DFT results

Within PBEsol, a (110) slab of RuPtNi3Al5 (space group P4mm) (film thickness 8.4 Å) is found to have a density of electronic states g(E) within roughly 0.2 eV on either side of the Fermi level of 0.523 states/eV per atom. Within LDA, a (110) slab of ScSbSe (space group P4/nmm) (film thickness 10.7 Å) (remark: doubtful) is found to have a work function φ of 3.87 eV. Within PBEsol, RhAu8 (space group I4/mmm) is found to have a lowest zone-center optical phonon frequency (negative if imaginary) of 73.21 cm^-1. A (110) slab of Hf3TaMn4 (space group P4/mmm) (film thickness 6.6 Å) was studied in r2SCAN, where its density of electronic states g(E) within roughly 0.2 eV on either side of the Fermi level equals 0.911 states/eV per atom, its degree of spin polarisation around EF equals -49.16 % and its maximum atom-resolved spin moment equals 3.281 μB. A neutral Se vacancy in MnNiSe2 (space group P-3m1) (vs. pure elements, 36 atoms/cell) was studied in r2SCAN (remark: doubtful: the cell may not be fully relaxed), where its E_form equals 1.72 eV. A (100) slab of KLiS (space group P4/nmm) (film thickness 8.5 Å) was studied in HSE06, where its mean nearest-neighbour distance equals 2.609 angstrom, its slab thickness between the outermost nuclei equals 6.665 angstrom and its minimum distance between any two atoms equals 2.357 angstrom. BiSbSSe2 (space group P2/m) was studied in HSE06+D3(BJ), where its mixing enthalpy with respect to R-3m Bi2SSe2 and R-3m Sb2SSe2 equals 0.648 meV/atom. Within LDA, the (110) surface of rock-salt InAs (space group Fm-3m) (8.0 Å film) (remark: doubtful: it includes the strain energy of another functional's geometry) is found to have a surface formation energy of 0.70 J/m². Experiment gives InAs (F-43m) a surface energy of 0.43 J/m² (single crystal, (110) face, indentation). Within r2SCAN, CdZn3SnO6 (space group R3m) is found to have an a of 3.382 angstrom and a unit-cell parameter c of 41.86 angstrom. A Ga substitutional on Ge (4-fold site) in ordered CaPd2Sn0.5Ge1.5 (space group C222) (1/9 substitution) was studied in LDA (remark: doubtful: it includes the strain energy of another functional's geometry), where its energy of substitution equals -0.27 eV. An atomically thin sheet of TiCl2 (space group R3m) (layer count 2) was studied in PET-MAD-S 1.6+D3(BJ) (machine-learned potential), where its cleavage energy Ecl equals 0.34 J/m². Within WC, a neutral H interstitial defect in V2O5 (space group Cc) (28 atoms per supercell) is found to have a total magnetization of the cell of 0.925 μB and a maximum atom-resolved spin moment of 0.334 μB.